Simulation summary

| crystal | space group | method | α<sub>c</sub> (300 K, r²SCAN+U) [ppm/°C] |
|---|---|---|---|
| CuFeO3 | R-3 | r²SCAN+U, quasi-harmonic to first order | 8.3 |